Formula & Space group & Functional & Crystal density [g/cm^3] & Formation energy with respect to competing phases [meV per atom] & Cohesive energy of the solid [eV/atom] & Density of states at the Fermi level [per eV per atom] & observed \\
\hline
Ga$_{2}$Se & P-3m1 & r²SCAN+rVV10 & 5.29 & 42 & 3.33 & 0.10 & Ga2Se (phase not stated): density 5.02 g/cm³ \\